Calculated properties

Task: estimate the transition-state theory with Eckart tunneling on PBE0-D3(BJ)//ωB97X-D3(BJ) result for the homogeneous gas-phase protolytic reaction between TaF₅ and HBr producing TaBrF₄ and HF (remark: the same calculation in ωB97M-V missed its lab check on rates).
Answer: log10 of the high-pressure-limit rate constant (cm³ molecule⁻¹ s⁻¹) at 100 °C -16.0, log10 of the high-pressure-limit rate constant (cm³ molecule⁻¹ s⁻¹) at 200 °C -15.3, log10 of the high-pressure-limit rate constant (cm³ molecule⁻¹ s⁻¹) at 300 °C -14.9 and log10 of the high-pressure-limit rate constant (cm³ molecule⁻¹ s⁻¹) at 400 °C -14.5